Task: estimate the r²SCAN+rVV10 result for layered hexagonal phase of Al$_{0.67}$Sc$_{0.33}$N with a boron cation fraction of 8.33%, constrained to stay flat (clamped to the wurtzite phase's (0001) plane at -2% biaxial strain, one quasi-random Al28Sc16B4N48 cell).
Answer: mean Bader charge on Al atoms 2.51 e, mean Bader charge on Sc atoms 1.86 e, mean Bader charge on B atoms 2.27 e and mean Bader charge on N atoms -2.27 e

Q: What does ωB97M-V//ωB97X-D3(BJ) give for the gas-phase ion-pair formation e⁻ + RhMe(CO)4 → RhMe(CO)3⁻ + CO⁺ + e⁻ (remark: not checked against measurements)?
A: The thermochemical onset at 0 K is 13.82 eV.

Task: estimate the RPBE at r²SCAN's lattice result for the $\mathrm{O_{i}}$-$\mathrm{N_{i}}$ complex in 4H-SiC (#186) (4H polytype, charge -1, Cs symmetry, local vibrational mode: the 2nd highest of 5).
Answer: harm. freq. 1048 1/cm

Task: estimate the r2SCAN result for an O atom (bonded to 3 In and 1 Zn; 2.91 Å from the defect) at an O vacancy holding one H (charge +1; as H on metal; the missing O was bonded to 4 In; nearest metals In at 2.2 Å, In at 2.3 Å, In at 2.5 Å, In at 2.7 Å and Zn at 2.9 Å) in amorphous oxide of In and Zn in the atomic ratio 5:1 (remark: not checked against measurements; a learned potential made the glass; without the cell's charged background, about 0.2 eV higher per unit of positive charge; with the core hole its sign may differ).
Answer: initial-state O 1s binding energy relative to the average for oxygen in the defect-free film 0.00 eV and initial-state contribution to the O 1s binding energy shift, referenced to the same atom with no defect present 0.02 eV

Task: estimate the r²SCAN + transition-state theory with a kT/h prefactor result for Si dangling-bond defect of the Si_2O≡Si type near the interface of HfSiO$_4$ on Si(001) (0.6 Å into the Si from interface 2, the lower (001) face of Si against HfSiO4, total charge 0, reaction: Si-H → bare Si + H in a nearby bond) (remark: one path at one site in one model; the products have a lower arrangement; the same calculation in HSE06 missed its lab check).
Answer: log10 k$_r$ (s⁻¹, ZPE-corrected, T = 125 °C) 7.0 and log10 k$_r$ (s⁻¹, ZPE-corrected, T = 400 °C) 9.6

Task: estimate the ωB97M-V//ωB97X-D3(BJ) result for dissociative electron ionisation of an isolated FeF$_2$ molecule into FeF⁺, atomic fluorine and 2 outgoing electrons (remark: not checked against measurements).
Answer: thermochemical onset at 0 K 13.88 eV

Q: What does HSE06 give for substitutional Nb at the W site in a freestanding 2H-WS$_2$ monolayer under a compressive biaxial strain of 2% (remark: depends on the cell's size; a lower bound, as the guest's own compounds aren't counted; not checked against measurements)?
A: The formation energy at q = 0 under tungsten-rich conditions with body-centered cubic niobium as the Nb source is -0.34 eV and the formation energy at q = 0 under sulfur-rich conditions with body-centered cubic niobium as the Nb source is -3.04 eV.

Task: estimate the PBEsol + Landauer transport result for the Σ3 (55-7)/(-1-13) [1-10] asymmetric tilt grain boundary in iridium, fcc phase (remark: the same calculation in r2SCAN missed its lab check).
Answer: RA product 0.499 fΩ m², mean electron reflection probability for incidence from the (55-7) grain 48.6 %, mean electron reflection probability for incidence from the (-1-13) grain 51.2 % and areal Landauer conductance 0.9996 ×10¹⁵ S/m²

Q: What does harmonic transition-state theory on rev-vdW-DF2 give for CO$_2$* dissociation to CO* + O* on C/Mo(110) with 5.3 C atoms/nm² (1.12 nm² cell) (remark: this method missed its lab check on clean surfaces' barriers; the layer has a lower arrangement that the search missed; the surface itself rearranges; any barrier to entering the layer is left out)?
A: The log10 of the reactive sticking coefficient at 300 °C, neglecting site blocking by the layer is 0.0.

Q: What does r²SCAN+rVV10//rev-vdW-DF2 give for conversion of one TaF$_5$(g) with 5 Al(CH$_3$)$_3$(g) to Ta(s), releasing 5 Al(CH$_3$)$_2$F(g) and 5 CH$_3$(g) (remark: this method missed its lab check, putting depositions too far uphill)?
A: The electronic energy change of the reaction, ΔE is 6.49 eV, the ΔG$_{rxn}$ (200 °C, each gas at 1 bar) is 3.31 eV, the ΔG$_{rxn}$ (300 °C, each gas at 1 bar) is 2.73 eV and the ΔG$_{rxn}$ (400 °C, each gas at 1 bar) is 2.15 eV.

Task: estimate the RPBE//rev-vdW-DF2 result for cyclo[CH$_2$CH$_2$CH$_2$CH$_2$CH$_2$]* + * → cyclo[CH$_2$CH$_2$CH$_2$CH$_2$CH]* + H* over Ru(10-11) (remark: the reactant is unbound in this method, so this means little).
Answer: activation energy (E$_a$) relative to the adsorbed reactant state 0.71 eV

Q: What does r2SCAN give for non-polar orthorhombic (Pbcn) HfO2 with Ce on 6.25% of the cation sites, with the dopants filling adjacent cation planes in turn, normal to the polar phase's b axis (stress-free, Hf30Ce2O64 cell)?
A: The shortest cell edge in the pseudocubic setting is 4.942 Å, the intermediate pseudocubic lattice constant is 5.240 Å and the longest pseudocubic lattice parameter is 5.742 Å.

Task: estimate the LC-ωPBE-D3(BJ)/SMD//B3LYP-D4 result for acid hydrolysis of the B-O bond in BF$_2$-OSi(OH)$_3$ (a borosilicate glass cluster model) with H$_3$O⁺ in aqueous solution (3 further explicit waters, etchant at 1 mol/L, an alternative to the lowest path found, associative path) (remark: this method missed its lab check; probably too high, as the hydronium must stay beside the bond).
Answer: Gibbs free energy of activation ΔG‡ at 25 °C for the greatest climb from the reactants or any previously reached minimum 57.1 kJ mol⁻¹

Q: What does r²SCAN+rVV10 give for SiH3(NMe2) adsorbed on amorphous Si2N2O with 1.7 NH2, 3.4 OH and 3.4 NH per nm² (coverage 0.85 per nm², intact) (remark: one small patch, and a learned potential made the glass; the surface is metastable, as it has a lower form)?
A: The slab deformation energy is 0.03 eV, the adsorbate distortion energy is 0.03 eV, the interaction energy of the strained adsorbate and surface in the distortion/interaction analysis is -0.65 eV and the adsorption energy contribution from nonlocal vdW correlation is -0.32 eV.

Q: What does PBEsol ΔSCF on r²SCAN geometries give for the $\mathrm{Au_{Hf}}$ defect in ordered Hf$_{0.5}$Zr$_{0.5}$O$_2$ (#7) (polar orthorhombic phase, Hf and Zr in alternate (001) planes, charge +1, atom: O with 1 Hf at 2.02 Å and 2 Zr at 2.02 to 2.14 Å, 2.9 Å from the defect) (remark: such values missed their lab check)?
A: The oxygen 1s core-electron binding energy minus its value at the same site in the defect-free lattice is -0.44 eV and the O 1s core-level binding energy shift relative to the average over O sites in the perfect crystal is -0.21 eV.

Q: What does r²SCAN+rVV10 give for atomic F adsorbed on amorphous SiO2 with 4.1 OH per nm² (coverage 0.69 per nm²) (remark: one small patch, and a learned potential made the glass; the surface is metastable, as it has a lower form; a bond of the surface opens)?
A: The slab deformation energy is 5.92 eV, the interaction energy of the strained adsorbate and surface in the distortion/interaction analysis is -7.93 eV, the adsorption energy contribution from nonlocal vdW correlation is 0.00 eV, the ΔZPVE upon adsorption is 0.07 eV and the highest harmonic wavenumber of the adsorbate is 913 1/cm.

Q: What does harmonic transition-state theory on r²SCAN+rVV10//rev-vdW-DF2 give for the reaction Al(acac)I2* → Al(acac)I* + I* on Al-terminated θ-CuAl2(001) (acac: acetylacetonate) (remark: the same calculation in rev-vdW-DF2 missed its lab check on barriers; an adsorbate has partly split)?
A: The log10 k$_{fwd}$ (s⁻¹) at 200 °C is 11.8, the log10 k$_{fwd}$ (s⁻¹) at 300 °C is 11.9 and the log10 k$_{fwd}$ (s⁻¹) at 400 °C is 11.9.

Q: What does HSE06 give for interstitial H in amorphous InGaZnO4 of low density (5.24 g/cm³) (mean over 4 sites with 2 In around the site, Fermi level at the conduction band minimum, against ½H2) (remark: a learned potential made the glass; not checked against measurements)?
A: The DFE in charge state -1 (hydride only in charge state -1) is 0.95 eV.

Q: What does HSE06 give for the $\mathrm{Ti_{i}}$ defect in Si (in its lowest form at each charge)?
A: The algebraically smallest eigenvalue of P$_{ij}$, the elastic dipole tensor, in the 0 charge state (positive if the crystal expands) is 3.2 eV, the intermediate eigenvalue of the elastic dipole tensor in charge state 0 (positive for lattice expansion) is 3.5 eV and the P$_1$ in the 0 charge state (elastic dipole principal values ordered P$_1$ ≥ P$_2$ ≥ P$_3$, positive for dilatation of the crystal) is 3.5 eV.

Q: What does HSE06-D3(BJ)//r²SCAN+rVV10 give for SiCl4 adsorbed on bare Si0.5Ge0.5(100), with buckled dimers (p(2×2)) (1.22 nm² cell) (remark: not checked against measurements; one random arrangement of the alloy)?
A: The non-dissociative adsorption energy (negative if bound) is -0.66 eV.

Q: What does r2SCAN give for an isolated [110] nanowire with a diameter of 0.48 nm, made of Ag (#225) (3 atoms per repeat) (remark: this method missed its lab check on elements' work functions)?
A: The work function Φ is 4.44 eV.

Q: What does PBE0-D3(BJ) give for gaseous Ge(iPr)Cl3?
A: The Ge-C bond length (central atom to ligand) is 1.946 Å, the Ge-Cl bond length (central atom to ligand) is 2.141 Å, the IAO charge on the central Ge is 1.01 e and the Q$_{Bader}$ of the central Ge is 1.82 e.

Q: What does optB88-vdW//rev-vdW-DF2 give for direct dissociation of CN* to adsorbed C and adsorbed N over Cu(111) (remark: the same calculation in rev-vdW-DF2 missed its lab check; the surface itself rearranges)?
A: The activation energy (E$_a$) relative to the adsorbed reactant state is 3.92 eV.

Q: What does transition-state theory on optB88-vdW//r²SCAN+rVV10 give for trichloro(cyclopentadienyl)hafnium adsorbed on a-Si$_3$N$_4$ with 4.3 NH$_2$/nm² and 4.3 NH/nm² (1.16 nm² cell, gas at 10 Pa) (remark: not checked against measurements; one patch of a glass that a learned potential made; the slab has a lower form)?
A: The log10 θ$_{eq}$ of the intact molecule at 250 °C, neglecting reactions is -2.6.